{"formula": "ScKTe2", "sg": "R3m, No. 160", "xc": "DFT-PBEsol", "remark": "without LO-TO splitting", "highest Γ-point phonon frequency [cm⁻¹]": 241}
{"formula": "CsTbS2", "sg": "P63/mmc, No. 194", "xc": "DFT-r2SCAN", "cell volume per atom [Å³ per atom]": 29.4}
{"formula": "LiHIBr", "sg": "Cm, No. 8", "xc": "DFT-r2SCAN", "length of lattice vector a [Å]": 7.357, "b-axis length [Å]": 4.330, "lattice parameter c [Å]": 7.848, "mass per unit volume [g/cm^3]": 3.279, "average nearest-neighbour interatomic distance [Å]": 2.081, "mean nearest-neighbour distance of I [Å]": 1.635}
{"formula": "BiSb3S4O4", "sg": "Amm2, No. 38", "xc": "MACE-MPA-0 (machine-learned potential)", "cell volume per atom [Å³ per atom]": 17.9}
{"formula": "AlBN2", "sg": "Pm, No. 6", "case": "(100) biaxial strain, ε = +1.2%", "xc": "DFT-HSE06", "calculated energy band gap [eV]": 2.63}
{"formula": "V2AuC", "sg": "R-3m, No. 166", "xc": "DFT-HSE06", "remark": "doubtful: it includes the strain energy of another functional's geometry", "E_form [eV atom⁻¹]": -0.45}
{"formula": "Sc2S", "sg": "P63mc", "xc": "DFT-r2SCAN", "ρλ along the c-axis [10⁻¹⁶ Ω m²]": 23.63}
{"formula": "GaSb", "xc": "PET-OMat-S+D3(BJ) (machine-learned potential)", "κl,avg (300 K) [W/(m K)]": 26.36, "κl,avg (300 K, no isotope scattering) [W/(m K)]": 27.11, "lab value": "thermal conductivity = 33 W/(m K) (zincblende, 298 K)"}